At the HSE03 level, RbCu3SSe (space group P3m1) shows a calculated band gap of 2.51 eV. At the N12-SX level, Sc2PdAg (space group Fm-3m) shows a calculated band gap of 0.00 eV.